First-principles data

formula	symmetry	system	method	remark	result
In6As3SbP2	P31m, No. 157	uniaxially strained by -1% along [0001]	PET-OMAD-S+D3(BJ) (machine-learned potential)	-	energy relative to the unstrained cell 0.800 meV/atom; uniaxial stress, positive in tension -0.921 GPa
2H-SiC	-	+1.2% (10-10) biaxial strain	MEAM (force field)	-	energy relative to the unstrained cell 4.745 meV/atom; mean in-plane stress, positive in tension 6.005 GPa
MgCdZn2Te4	Pm	-1.5% biaxial strain in the (001) plane	PET-OMAD-S+D3(BJ) (machine-learned potential)	-	energy relative to the unstrained cell 3.131 meV/atom; mean in-plane stress, positive in tension -1.123 GPa
InLaO3	R-3c, No. 167	uniaxially strained by -2% along [0001]	PBEsol	-	energy relative to the unstrained cell 2.767 meV/atom; uniaxial stress, positive in tension -3.170 GPa
Cu2MnSn	Cmcm	-0.75% biaxial strain in the (100) plane	PET-OMat-S (machine-learned potential)	-	energy relative to the unstrained cell 0.759 meV/atom; mean in-plane stress, positive in tension -1.103 GPa
BC2N	Pmm2	+4.5% uniaxial strain along [010]	LDA	-	energy relative to the unstrained cell 30.50 meV/atom; uniaxial stress, positive in tension 35.82 GPa
Ga3P2Sb	I-4m2, No. 119	-1.5% (110) biaxial strain	PBEsol	-	energy relative to the unstrained cell 3.975 meV/atom; mean in-plane stress, positive in tension -1.848 GPa
AlZr2NbO8	I-4	-1% uniaxial strain along [001]	r²SCAN	-	energy relative to the unstrained cell 1.101 meV/atom; uniaxial stress, positive in tension -3.029 GPa
L12 PtFe3	Pm-3m, No. 221	+2% uniaxial deformation along [001], cell otherwise fixed	MEAM (force field)	-	energy relative to the unstrained cell 3.647 meV/atom; uniaxial stress, positive in tension 4.565 GPa
W3Mo5	C2	-2.4% biaxial strain in the (001) plane	r²SCAN	doubtful	energy relative to the unstrained cell 30.54 meV/atom
RbBr	Pm-3m, No. 221	+2.25% [001]/[110] shear strain	PBE	-	energy relative to the unstrained cell 0.293 meV/atom; shear stress 0.112 GPa
Bi2FeNiO6	R3	+2.25% uniaxial strain along [0001]	SevenNet-l3i5 (machine-learned potential)	-	energy relative to the unstrained cell 1.050 meV/atom; uniaxial stress, positive in tension 1.243 GPa